Calculated properties

At the DFT (r2SCAN) level, Ca3CeNp2N6 in C2/m shows a mean electron effective mass of 15.00 electron masses.
According to r2SCAN+rVV10 shifted to the HSE06 gap, C16H14Cl2Cu2N2O2 in P21/c has a refractive index at 589 nm (along b) of 1.84, a refractive index at 589 nm (at 27° from c) of 1.96 and a refractive index at 589 nm (at 46° from a) of 2.09.
At the r2SCAN+U shifted to the HSE06 gap level, ScFeMgO4 in Imma shows a refractive index at 589 nm (along a) of 1.99, a refractive index at 589 nm (along b) of 2.03 and a refractive index at 589 nm (along c) of 2.03.
At the DFT (r2SCAN) level, Y2CoIr4Si3 in P-4m2 shows a mean Bader basin volume (Y) of 14.2 Å³, a mean Bader basin volume (Co) of 11.8 Å³, a mean Bader basin volume (Ir) of 23.4 Å³ and a mean Bader basin volume (Si) of 10.5 Å³.
According to r2SCAN+U+rVV10 shifted to the HSE06 gap, VHgTl2Cl6 in I4/m has a theoretical onset above band gap of 0.27 eV, an onset of direct absorption at 10 per μm of 2.41 eV, a direct absorption at 589 nm of 1.3 per μm and an efficiency of an ideal solar cell 0.5 μm thick by direct absorption of 13.4 %.
According to DFT (r2SCAN), Al2NiSr in Cmcm has a formation energy of -0.45 eV per atom.
At the r2SCAN+U level, CrLiCl4 in Imma shows a mean Bader charge (Li) of 0.91 e, a mean Bader charge (Cr) of 1.66 e and a mean Bader charge (Cl) of -0.64 e.
At the r2SCAN+rVV10 level, RhGe2Te2Se2 in C2/m shows a states at the Fermi level of 0.32 per eV per atom.